First-principles data

At the ωB97M-V//ωB97X-D3(BJ) level, gaseous AsF3 (name: arsenic trifluoride) shows a F 2p share of the orbital emptied by vertical ionization of 49 %, a As 4s share of the orbital emptied by vertical ionization of 28 %, a As 4p share of the orbital emptied by vertical ionization of 20 % and a root-mean-square radius of the orbital emptied by vertical ionization of 1.6 Å.